Crystal, Symmetry, Theory, Result
Sr2CuGa3Sn4, "P-4m2, #115", r2SCAN meta-GGA, resistivity times mean free path along worst axis 98.8 ×10⁻¹⁶ Ω m²
Cs2Zn3O4, "Ibam, #72", r2SCAN meta-GGA, hole mass (along b) 2.6 m_e; hole mass (along a) 2.9 m_e; hole mass (along c) 4.9 m_e
Co6NiPt, "C2/m, #12", r2SCAN meta-GGA, nearest neighbours (Co–Co) 2.43 Å; nearest neighbours (Co–Ni) 2.44 Å; nearest neighbours (Co–Pt) 2.54 Å
HfPdPt, "P-3m1, #164", r2SCAN meta-GGA, states at the Fermi level 0.51 per eV per atom
CuZnMnSnSe4, "I-4, #82", r2SCAN+rVV10 shifted to the HSE06 gap, theoretical onset above band gap 0.17 eV; onset of direct absorption at 10 per μm 0.63 eV; direct absorption at 589 nm 20 per μm; efficiency of an ideal solar cell 0.5 μm thick by direct absorption 10.1 %
magnesium orthogermanate, "Imma, #74", r2SCAN meta-GGA, nearest neighbours (Ge–O) 1.85 Å; nearest neighbours (Mg–O) 1.94 Å
SnTa2O6, "C2/m, #12", GW (G0W0 from r2SCAN), theoretical band gap 3.98 eV
Tl3Zn2VF9, "P-3m1, #164", r2SCAN+U, Curie temperature 0.51 K; mean field temperature 0.71 K; Curie Weiss temperature 0.71 K; magnon bandwidth 0.18 meV; spin wave stiffness 0.72 meV Å²; exchange stiffness 0.00 pJ/m
CuMg30AlO32, "P4/mmm, #123", r2SCAN meta-GGA, volume 9.3 Å³/atom
double perovskite Sr2LuIrO6, -, r2SCAN meta-GGA, log moment slope with log volume 0.05; hydrostatic bulk modulus 159 GPa
Na2CeNpTe4, "P2/m, #10", r2SCAN+rVV10, net moment 0.62 μB/atom
Ba2AgZn4Ge3, "P-4m2, #115", r2SCAN meta-GGA, shear modulus 27.7 GPa; Young's modulus 71.9 GPa; Poisson ratio 0.30; density 6.56 g/cm³; hydrostatic bulk modulus 59.2 GPa; universal anisotropy index 0.33